Pt4La3Ge2 [C2/m] was studied in BEEF-vdW, where its average DOS within approximately ±0.4 eV of the Fermi level equals 0.685 states/eV per atom. Al substituting for Si (6-fold site) in Sc3Si5 [P31m] (1 in 15) was studied in r²SCAN-L, where its average DOS within approximately ±0.4 eV of the Fermi level equals 0.354 states/eV per atom. Ni3Cu2Ag4 [Cm] was studied in r²SCAN-L, where its average DOS within approximately ±0.4 eV of the Fermi level equals 0.843 states/eV per atom, its spin polarization near the Fermi level equals -22.44 % and its largest single-site spin moment (m_max) equals 0.320 Bohr magnetons. Within DFT (PBEsol), Al6CuPd5 [P2/m] is found to have an average DOS within approximately ±0.4 eV of the Fermi level of 0.270 states/eV per atom. A nickel dopant on a vanadium site (Ni_V) (site 2 of 2) in AuV4C2S [P-6m2] (1 of 16 replaced) was studied in DFT (PBEsol), where its average DOS within approximately ±0.4 eV of the Fermi level equals 0.684 states/eV per atom. Al4Cu15Ag [P4/mmm] was studied in r²SCAN+rVV10, where its average DOS within approximately ±0.4 eV of the Fermi level equals 0.299 states/eV per atom. A carbon dopant on a nitrogen site (C_N) (site 3 of 5) in AlGa7N5As3 [P1] (1 of 10 replaced) was studied in r2SCAN meta-GGA, where its average DOS within approximately ±0.4 eV of the Fermi level equals 0.067 states/eV per atom. A cadmium dopant on a magnesium site (Cd_Mg) in MgYbSi [Pnma] (1 of 8 replaced) was studied in DFT (PBEsol), where its average DOS within approximately ±0.4 eV of the Fermi level equals 4.753 states/eV per atom. An arsenic dopant on a palladium site (As_Pd) in In7Pd3 [Im-3m] (1 of 12 replaced) was studied in r2SCAN meta-GGA (remark: doubtful), where its average DOS within approximately ±0.4 eV of the Fermi level equals 0.245 states/eV per atom. Within r²SCAN+D3(BJ)+SOC, In2Ru2LaB [P4/mmm] is found to have an average DOS within approximately ±0.4 eV of the Fermi level of 0.409 states/eV per atom. Within r²SCAN+SOC, a neutral missing calcium atom (v_Ca) in CuIrCa2N [P4/mmm] (30-site supercell) is found to have an average DOS within approximately ±0.4 eV of the Fermi level of 0.372 states/eV per atom. Within DFT (PBEsol), Pd substituting for Ir (site 2 of 2) in VCrIr6 [P-6m2] (1 in 18) is found to have an average DOS within approximately ±0.4 eV of the Fermi level of 0.683 states/eV per atom. A silicon dopant on an aluminum site (Si_Al) (next to 6 Al, 3 Co, 4 Ir and 1 Pt) in Al5PtCo2Ir2 [P-1] (1 of 15 replaced) was studied in r2SCAN meta-GGA, where its average DOS within approximately ±0.4 eV of the Fermi level equals 0.317 states/eV per atom. Al3Zn2Y3 [Cmcm] was studied in optB86b-vdW, where its average DOS within approximately ±0.4 eV of the Fermi level equals 0.706 states/eV per atom. A cadmium dopant on an iridium site (Cd_Ir) in pyrite-type iridium dioxide (dopant: Cd, 25%) was studied in r²SCAN+SOC, where its average DOS within approximately ±0.4 eV of the Fermi level equals 0.492 states/eV per atom. Sr2RuGa6 [P-3] was studied in HISS, where its average DOS within approximately ±0.4 eV of the Fermi level equals 0.307 states/eV per atom. Within optB88-vdW, a tin dopant on an antimony site (Sn_Sb) (site 1 of 3) in Zn3AgBa2Sb4 [C222] (1 of 12 replaced) is found to have an average DOS within approximately ±0.4 eV of the Fermi level of 0.255 states/eV per atom. Within DFT (PBEsol), In7CrNi8 [I4/mmm] (close dopant pair) is found to have an average DOS within approximately ±0.4 eV of the Fermi level of 0.615 states/eV per atom, a spin polarization near the Fermi level of 7.31 %, a net spin magnetization integrated over the cell of 7.656 Bohr magnetons and a largest single-site spin moment (m_max) of 2.867 Bohr magnetons. Within DFT (PBEsol), a bismuth dopant on an arsenic site (Bi_As) in rock-salt indium(III) arsenide (1 of 16 replaced) (remark: doubtful) is found to have an average DOS within approximately ±0.4 eV of the Fermi level of 0.536 states/eV per atom. Zn3Pt4Ta [P4/mmm] was studied in HISS, where its average DOS within approximately ±0.4 eV of the Fermi level equals 0.242 states/eV per atom. Within mBEEF, a neutral Mo vacancy (next to 12 Fe and 4 Mo) in Mo3RuFe8 [P3m1] (36-atom cell) (remark: doubtful) is found to have an average DOS within approximately ±0.4 eV of the Fermi level of 1.009 states/eV per atom, a spin polarization near the Fermi level of -23.22 %, a net spin magnetization integrated over the cell of 57.65 Bohr magnetons and a largest single-site spin moment (m_max) of 2.651 Bohr magnetons. Ge3Bi2Te6 [Cm] was studied in r²SCAN+rVV10, where its average DOS within approximately ±0.4 eV of the Fermi level equals 0.260 states/eV per atom. Within HSE03+SOC, Al2BaSi2 [I4/mmm] is found to have an average DOS within approximately ±0.4 eV of the Fermi level of 0.222 states/eV per atom. Within LAK, Ni3TiSi8 [R-3m] is found to have an average DOS within approximately ±0.4 eV of the Fermi level of 0.340 states/eV per atom. A neutral missing carbon atom (v_C) (next to 3 Hf and 3 Zr) in ZrHf2C3 [C2/m] (24-site supercell) was studied in HSEsol, where its average DOS within approximately ±0.4 eV of the Fermi level equals 0.161 states/eV per atom. Ba2InGa3 [Fmmm] was studied in r²SCAN+D3(BJ), where its average DOS within approximately ±0.4 eV of the Fermi level equals 0.548 states/eV per atom. Within BLYP, a neutral missing platinum atom (v_Pt) (next to 6 In, 4 Pd and 2 Pt) in InPdPt [C2/m] (36-site supercell) is found to have an average DOS within approximately ±0.4 eV of the Fermi level of 0.372 states/eV per atom. Within r2SCAN meta-GGA, Nb2ZrC3 [Immm] is found to have an average DOS within approximately ±0.4 eV of the Fermi level of 0.304 states/eV per atom. In3NPSb [Cm] was studied in OFR2, where its average DOS within approximately ±0.4 eV of the Fermi level equals 0.136 states/eV per atom. A tin dopant on a magnesium site (Sn_Mg) (next to 2 Cu, 2 La and 8 Mg) in CuLaMg4 [P-62m] (1 of 24 replaced) was studied in HSE06 hybrid DFT, where its average DOS within approximately ±0.4 eV of the Fermi level equals 0.444 states/eV per atom. A tantalum dopant on a nickel site (Ta_Ni) in L12 Ni3Pt (1 of 24 replaced) was studied in r²SCAN+rVV10, where its average DOS within approximately ±0.4 eV of the Fermi level equals 1.091 states/eV per atom, its spin polarization near the Fermi level equals -68.57 %, its net spin magnetization integrated over the cell equals 19.93 Bohr magnetons and its largest single-site spin moment (m_max) equals 0.958 Bohr magnetons. A zinc dopant on a platinum site (Zn_Pt) in PtY2 [Pnma] (1 of 8 replaced) was studied in HSE06 hybrid DFT, where its average DOS within approximately ±0.4 eV of the Fermi level equals 0.745 states/eV per atom.